Calculated properties

r2SCAN gives monoclinic Ti₂Nb₃O₁₉P₃ (#13) a volume of 11.5 Å³/atom.

r2SCAN+rVV10 predicts that SnBi (R3m) has a volume of 36.8 Å³/atom.

r2SCAN+rVV10 gives the (-111) surface of K2PbSnIBrCl4 (P-1) a surface energy of 0.24 J/m2.

the study of a defect (r2SCAN, against HSE06's band edges) gives a substitutional sodium impurity at the calcium site in orthorhombic SnCa₃Te₄ (#65) a defect's formation energy in mid-gap, under the growth that favours it of -0.54 eV.